First-principles data

Compound, Case, Method, Shortest Ir-Ir bond distance [angstrom], d_max(Ir–Ir) [angstrom], Ir–O bond length to the adsorbate [angstrom]
bare Ir(111), "surface Ir atom (bonded to 9 Ir, and to O of the adsorbate; 0.1 Å above the adsorbate-free surface's top heavy atom) beside intact adsorbed tBuOH, coverage 0.98 per nm²", r²SCAN+rVV10, 2.70, 2.75, 2.24